r²SCAN predicts that a stack of amorphous HfO2 between TiN(001) electrodes (interface 1) (remark: one small model of the interface) has a metal gate/oxide interface bond density for N-Hf bonds of 6.9 per nm², a mean N–Hf bond distance between electrode and oxide of 2.42 Å, a metal gate/oxide interface bond density for Ti-O bonds of 10.3 per nm² and a mean Ti–O bond distance between electrode and oxide of 2.14 Å.

r²SCAN predicts that a metal–insulator–metal stack of a-HfO<sub>2</sub> between TaN(001) electrodes, with 4.8 more O atoms per nm² (interface 1) (remark: one small model of the interface) has a metal gate/oxide interface bond density for N-Hf bonds of 2.4 per nm², a mean N–Hf bond distance between electrode and oxide of 2.36 Å, a metal gate/oxide interface bond density for Ta-O bonds of 14.3 per nm² and a mean Ta–O bond distance between electrode and oxide of 2.04 Å.

r²SCAN gives a stack of amorphous HfO2 and amorphous SiO2 between TiN(001) electrodes with 1.7 more O per nm² (interface 1 (with the amorphous HfO2)) (remark: one small model of the interface) a metal gate/oxide interface bond density for N-Hf bonds of 5.2 per nm², a mean N–Hf bond distance between electrode and oxide of 2.29 Å, a metal gate/oxide interface bond density for Ti-O bonds of 10.3 per nm² and a mean Ti–O bond distance between electrode and oxide of 2.11 Å.